Calculated properties

compound & space group & case & method & remark & result \\
\hline
gallium nitride & P63mc, no. 186 & ordered alloy with In substituting for 1 of 2 Ga atoms, wurtzite, charge-neutral GaInN2 supercell, space group P3m1, In occupying entire (0001) planes & DFT (PBEsol) & - & mean a-axis lattice parameter in terms of the host cell 3.354 Å; average lattice parameter c referred to the host unit cell 5.501 Å \\
silicon & Fd-3m, no. 227 & ordered alloy with Ge substituting for 1 of 8 Si atoms, charge-neutral Si7Ge cell with P-43m symmetry & DFT (r2SCAN) & - & mean a-axis lattice parameter in terms of the host cell 5.465 Å; volume difference from the pure host crystal per germanium atom 2.3 Å3 \\
GaAs & F-43m & ordered alloy with Si on 1 of 8 Ga sites, neutral Ga7SiAs8 cell of symmetry F-43m & DFT (PBEsol) & - & mean a-axis lattice parameter in terms of the host cell 5.667 Å \\
aluminum nitride & P63mc, no. 186 & ordered alloy with Ga substituting for 1 of 6 Al atoms, wurtzite-type, modeled with an uncharged Al5GaN6 cell in space group P31m & DFT (r2SCAN) & - & mean a-axis lattice parameter in terms of the host cell 3.117 Å; average lattice parameter c referred to the host unit cell 5.018 Å; volume difference from the pure host crystal per gallium atom 2.1 Å3 \\
Ge & Fd-3m & ordered alloy with Sn on 1 of 8 Ge sites, neutral Ge7Sn cell of symmetry P-43m & DFT (r2SCAN) & - & mean a-axis lattice parameter in terms of the host cell 5.798 Å; volume difference from the pure host crystal per tin atom 11.6 Å3 \\
C & Fd-3m & ordered alloy with N on 1 of 16 C sites, neutral C15N cell of symmetry R3m & DFT (PBEsol) & may be of another magnetic state & mean a-axis lattice parameter in terms of the host cell 3.573 Å; average unit-cell angle α referred to the host lattice 88.84 °; mean cell angle β (of the host's cell) 91.16 degrees; mean cell angle γ (of the host's cell) 91.16 degrees \\
indium phosphide & F-43m, no. 216 & ordered alloy with C substituting for 1 of 8 P atoms, charge-neutral In8P7C cell with F-43m symmetry & DFT (PBEsol) & - & mean a-axis lattice parameter in terms of the host cell 5.770 Å \\